Computed values

With WC, we obtain for AuCr₃ [Pm-3n, No. 223] a density of states within about 0.4 eV of the Fermi level of 1.177 states/eV per atom.
With PET-OMat-S (machine-learned potential), we obtain for RhPt2AlGa [Cmmm] (2 + 2 superlattice) a volume of 15.0 Å³/atom.